DFT results

Task: estimate the r2SCAN result for Ta substituting for Cu in chalcopyrite CuBS2 (1 in 8).
Answer: substitution energy 3.61 eV